Simulation summary

At the PBE level, InN4Sc3 (I4/mmm) shows a volume of 11.9 Å³/atom. According to PBE, VN (P63/mmc) has a density of 6.194 g/cm³, a mean distance to the nearest neighbour of 2.070 Å, a lattice constant a of 2.754 Å, a lattice constant c of 5.303 Å and a shortest distance from V to another atom of 2.070 Å. In the lab, VN (B1 rock-salt, Fm-3m) shows a density of 6.04 g/cm³ (directly measured, not X-ray). At the PBEsol level, Mg4Si3GeN8 (P1) shows a mean electron mass of 0.33 m_e. According to PBEsol, BaO6Pb2Sr (Imm2) ([100], [010] shear strain component = +3%) (remark: doubtful) has a hole mass (harmonic mean over directions) of 1.001 m_e. According to PET-OMat-S+D3(BJ) (machine-learned potential), HgMgTe2 (R3m) has an elastic constant C44 of 10.15 GPa, a Poisson's ratio (Hill average) of 0.363, a longitudinal speed of sound in a polycrystal of 2.999 km/s, a transverse speed of sound in a polycrystal of 1.391 km/s and an elastic Debye temperature of 143.9 K. According to PBEsol, GeNiPt (Pm) has a density of states within about 0.2 eV of the Fermi level of 0.271 states/eV per atom. According to PBEsol, ClNPt2 (P-4m2) has a lowest optical phonon at the zone centre (negative if imaginary) of 102.0 cm⁻¹. At the PBE+D3(BJ) level, AlBi2Cl2Nb (P2/m) shows a volume of 24.6 Å³/atom.